Simulation summary

| compound | space group | functional | result |
|---|---|---|---|
| C2H8Br2N4S2Se | P21/c | r2SCAN+rVV10 | number of electrons in occupied 4p states per Se atom 3.7; centroid of the occupied Se 4p PDOS (E_VBM = 0) -2.82 eV; number of electrons in occupied 3p states per S atom 3.9; centroid of the occupied S 3p PDOS (E_VBM = 0) -2.91 eV; number of electrons in occupied 4p states per Br atom 5.6; centroid of the occupied Br 4p PDOS (E_VBM = 0) -0.77 eV |
| Sn6SbTe3S2 | C2/m | r2SCAN+rVV10 | number of electrons in occupied 5s states per Sn atom 1.8; centre of gravity of the occupied Sn 5s states with respect to the Fermi energy -6.29 eV; number of electrons in occupied 5p states per Sn atom 1.9; number of electrons in occupied 5s states per Sb atom 1.6; centre of gravity of the occupied Sb 5s states with respect to the Fermi energy -9.36 eV; number of electrons in occupied 5p states per Sb atom 3.5 |
| ScCoPtGa | F-43m | r2SCAN | number of electrons in occupied 4s states per Ga atom 1.2; centre of gravity of the occupied Ga 4s states with respect to the Fermi energy -7.30 eV; number of electrons in occupied 4p states per Ga atom 2.7; centre of gravity of the occupied Ga 4p states with respect to the Fermi energy -3.49 eV |
| Au2InGa2 | P63/mmc | r2SCAN | number of electrons in occupied 5d states per Au atom 9.5; centre of gravity of the occupied Au 5d states with respect to the Fermi energy -5.36 eV; number of electrons in occupied 5s states per In atom 1.3; centre of gravity of the occupied In 5s states with respect to the Fermi energy -5.30 eV; number of electrons in occupied 5p states per In atom 2.0; centre of gravity of the occupied In 5p states with respect to the Fermi energy -3.56 eV |
| Sr2Pd4ZnIn3 | P-4m2 | r2SCAN | number of electrons in occupied 5p states per In atom 2.3; centre of gravity of the occupied In 5p states with respect to the Fermi energy -2.39 eV |
| Sc4GeTe4 | C2/m | r2SCAN+rVV10 | number of electrons in occupied 3d states per Sc atom 1.7; centre of gravity of the occupied Sc 3d states with respect to the Fermi energy -2.41 eV; number of electrons in occupied 4s states per Ge atom 1.5; centre of gravity of the occupied Ge 4s states with respect to the Fermi energy -8.24 eV; number of electrons in occupied 4p states per Ge atom 3.5; centre of gravity of the occupied Ge 4p states with respect to the Fermi energy -1.78 eV |
| (NH4)2AlB5O10·4H2O | C2221 | r2SCAN | number of electrons in occupied 2p states per N atom 4.2; centroid of the occupied N 2p PDOS (E_VBM = 0) -6.54 eV; number of electrons in occupied 1s states per H atom 0.4; centroid of the occupied H 1s PDOS (E_VBM = 0) -6.51 eV; number of electrons in occupied 3p states per Al atom 0.7; centroid of the occupied Al 3p PDOS (E_VBM = 0) -3.50 eV |
| Ca2ScPt4Ge3 | P-4m2 | r2SCAN | number of electrons in occupied 4p states per Ge atom 3.2; centre of gravity of the occupied Ge 4p states with respect to the Fermi energy -3.73 eV |
| CsBaSb | P63/mmc | r2SCAN+rVV10 | number of electrons in occupied 5p states per Sb atom 4.9; centroid of the occupied Sb 5p PDOS (E_VBM = 0) -1.25 eV |
| Fr3P2 | C2/c | r2SCAN+rVV10 | number of electrons in occupied 3p states per P atom 4.2; centre of gravity of the occupied P 3p states with respect to the Fermi energy -2.21 eV |
| Ti4AgN2 | Cmcm | r2SCAN | number of electrons in occupied 3d states per Ti atom 2.7; centre of gravity of the occupied Ti 3d states with respect to the Fermi energy -2.18 eV; number of electrons in occupied 4d states per Ag atom 9.6; centre of gravity of the occupied Ag 4d states with respect to the Fermi energy -5.74 eV; number of electrons in occupied 2p states per N atom 4.2; centre of gravity of the occupied N 2p states with respect to the Fermi energy -5.07 eV |
| Rh5Sn2Ge | Pbam | r2SCAN | number of electrons in occupied 4s states per Ge atom 1.3; centre of gravity of the occupied Ge 4s states with respect to the Fermi energy -9.72 eV; number of electrons in occupied 4p states per Ge atom 2.7; centre of gravity of the occupied Ge 4p states with respect to the Fermi energy -4.30 eV |
| NaAm(CO3)2 | Pmc21 | r2SCAN | number of electrons in occupied 6d states per Am atom 1.1; centroid of the occupied Am 6d PDOS (E_VBM = 0) -5.39 eV; number of electrons in occupied 5f states per Am atom 6.2; centroid of the occupied Am 5f PDOS (E_VBM = 0) -0.55 eV; number of electrons in occupied 2p states per C atom 1.4; centroid of the occupied C 2p PDOS (E_VBM = 0) -7.35 eV |
| Mg4Zn2Ga5 | P2/m | r2SCAN | number of electrons in occupied 3d states per Zn atom 10; centre of gravity of the occupied Zn 3d states with respect to the Fermi energy -7.85 eV; number of electrons in occupied 4s states per Ga atom 1.4; centre of gravity of the occupied Ga 4s states with respect to the Fermi energy -6.07 eV; number of electrons in occupied 4p states per Ga atom 2.7; centre of gravity of the occupied Ga 4p states with respect to the Fermi energy -3.40 eV |
| Co3Pa(BO3)4 | C2 | r2SCAN+U | number of electrons in occupied 3d states per Co atom 7.0; centroid of the occupied Co 3d PDOS (E_VBM = 0) -3.27 eV; number of electrons in occupied 6d states per Pa atom 1.5; centroid of the occupied Pa 6d PDOS (E_VBM = 0) -5.13 eV; number of electrons in occupied 5f states per Pa atom 1.4; centroid of the occupied Pa 5f PDOS (E_VBM = 0) -3.36 eV |
| Sc4NiRu2Sn | R-3m | r2SCAN | number of electrons in occupied 3d states per Sc atom 1.9; centre of gravity of the occupied Sc 3d states with respect to the Fermi energy -2.13 eV; number of electrons in occupied 3d states per Ni atom 8.8; centre of gravity of the occupied Ni 3d states with respect to the Fermi energy -2.22 eV; number of electrons in occupied 4d states per Ru atom 7.5; centre of gravity of the occupied Ru 4d states with respect to the Fermi energy -2.12 eV |
| Sr3Sn2Bi4 | C2/c | r2SCAN+rVV10 | number of electrons in occupied 6p states per Bi atom 3.9; centre of gravity of the occupied Bi 6p states with respect to the Fermi energy -2.11 eV |
| CaBi4S7 | Cm | r2SCAN+rVV10 | number of electrons in occupied 6s states per Bi atom 2.0; centroid of the occupied Bi 6s PDOS (E_VBM = 0) -10.09 eV; number of electrons in occupied 6p states per Bi atom 2.2; number of electrons in occupied 3p states per S atom 4.8; centroid of the occupied S 3p PDOS (E_VBM = 0) -2.28 eV |
| CsRb2V3F12 | P-1 | r2SCAN+U | number of electrons in occupied 2p states per F atom 5.7; centroid of the occupied F 2p PDOS (E_VBM = 0) -4.75 eV |
| Ag6InGa12 | R-3m | r2SCAN | number of electrons in occupied 4s states per Ga atom 1.2; centre of gravity of the occupied Ga 4s states with respect to the Fermi energy -6.10 eV; number of electrons in occupied 4p states per Ga atom 2.1; centre of gravity of the occupied Ga 4p states with respect to the Fermi energy -3.75 eV |
| CsCrV2O7 | P2/c | r2SCAN+U | number of electrons in occupied 5p states per Cs atom 5.9; centroid of the occupied Cs 5p PDOS (E_VBM = 0) -6.76 eV; number of electrons in occupied 3d states per Cr atom 4.0; centroid of the occupied Cr 3d PDOS (E_VBM = 0) -2.16 eV; number of electrons in occupied 3d states per V atom 2.9; centroid of the occupied V 3d PDOS (E_VBM = 0) -4.02 eV |
| Li3Sc2USe6 | C2/m | r2SCAN | number of electrons in occupied 3d states per Sc atom 1.6; number of electrons in occupied 6d states per U atom 2.1; number of electrons in occupied 5f states per U atom 3.2; centroid of the occupied U 5f PDOS (E_VBM = 0) -0.31 eV; number of electrons in occupied 4p states per Se atom 4.8; centroid of the occupied Se 4p PDOS (E_VBM = 0) -3.49 eV |
| Y4Au2Zn | R-3m | r2SCAN | number of electrons in occupied 4d states per Y atom 2.2; centre of gravity of the occupied Y 4d states with respect to the Fermi energy -2.00 eV; number of electrons in occupied 5d states per Au atom 9.5; centre of gravity of the occupied Au 5d states with respect to the Fermi energy -5.19 eV; number of electrons in occupied 3d states per Zn atom 9.9; centre of gravity of the occupied Zn 3d states with respect to the Fermi energy -7.33 eV |
| (S8)3(AsBr3) | R3m | r2SCAN+rVV10 | number of electrons in occupied 4s states per As atom 1.9; centroid of the occupied As 4s PDOS (E_VBM = 0) -10.51 eV; number of electrons in occupied 4p states per As atom 2.5; number of electrons in occupied 3p states per S atom 4.1; number of electrons in occupied 4p states per Br atom 5.2; centroid of the occupied Br 4p PDOS (E_VBM = 0) -2.54 eV |